(110) K3GdAs2S8 surface in C2/c, terminated by K over As, from the bulk band edges
functional: HSE06 hybrid DFT
electron affinity: 3.4 eV